Computed values

Ba3SrO8 in Imm2 by HSE → shear modulus (VRH average) 14.82 GPa, Young's modulus (Voigt–Reuss–Hill average) 40.70 GPa, frequency of the highest optical mode at Γ in the computed cell 952.3 cm^-1, Voigt-Reuss-Hill Poisson ratio ν_VRH 0.373, speed of sound (longitudinal, polycrystalline) 4.114 km/s, aggregate shear-wave velocity VS 1.850 km/s
InGa3As4 in I-42m, at 6 GPa by HSE → relative change in volume ΔV/V0 -7.189 %
LaYMn2Co2P4 in C222 by GGA-PBEsol → mean density of states in a window of roughly ±0.2 eV centred on EF 0.457 states/eV per atom
Zn5Hg3S8 in #156 by Stillinger-Weber (force field) (remark: without LO-TO splitting) → highest-frequency Γ mode without LO–TO splitting 456 cm^-1
SnGe3S2Se2 in #160, under biaxial strain of -1% in the (0001) plane by r²SCAN (remark: doubtful: it relaxed to a cell whose proportions differ from the given one's by over 8%) → calculated minimum direct band gap 0.583 eV
CuAl2Se3Br in #8, cell parameters taken from CuAl2Se3I by r²SCAN (remark: without LO-TO splitting) → highest-frequency Γ mode without LO–TO splitting 397 cm^-1
aluminum monosulfide in #166 by rev-vdW-DF2 → lowest q = 0 optical phonon frequency ν_opt (minus sign if imaginary) 88.13 cm^-1, average lattice thermal conductivity at 300 K 25.56 W/m-K, phonon thermal conductivity κph in the plane normal to c at 300 K 36.97 W/m-K, lattice thermal conductivity (κxx + κyy + κzz)/3 at 300 K with one isotope per element 25.91 W/m-K
In3GaP3As in #6, under biaxial strain of -2.25% in the (001) plane by PET-OMAD-S+D3(BJ) (machine-learned potential) → ΔE vs. the undeformed cell 9.638 meV atom⁻¹, mean biaxial stress (tension positive) -2.880 GPa
LaCaCu2Ga2 in #164 by r²SCAN+D3(BJ)+SOC → cell volume per atom 21.0 Å3/atom
InGa2P2As in #119 by HSE12 → calculated VBM–CBM gap 1.89 eV
1T-vanadium diselenide in #164, -1% strain applied along the [0001] axis by r²SCAN+rVV10 → mean density of states in a window of roughly ±0.2 eV centred on EF 0.530 states/eV per atom, mean carrier speed at the Fermi energy 1.834 10⁵ m/s, spin polarization around the Fermi energy 83.47 %, maximum local spin moment 1.317 μ_B
Ca2HgO2Cl2 in #12 by DFT-LDA → incompressibility 63 GPa
Cs5CuO2Te in #123, at a pressure of 0.5 GPa by r²SCAN → lattice constant a 5.920 Å, c-axis lattice parameter 9.478 Å, D_calc 4.438 g/cm^3, mean NN distance 2.686 Å, shortest bond length from Cs to its first coordination sphere 2.955 Å, maximum first-shell Cs–neighbour separation r_max 2.981 Å
Sr4SSe3 in P4/mmm by PET-OMat-S (machine-learned potential) → lowest q = 0 optical phonon frequency ν_opt (minus sign if imaginary) 50.69 cm^-1
KRbAl2O4 in #82 by GGA-PBEsol → enthalpy of formation -2.58 eV/atom
SnCdSe2 in #115 by CAM-B3LYP → calculated VBM–CBM gap 3.08 eV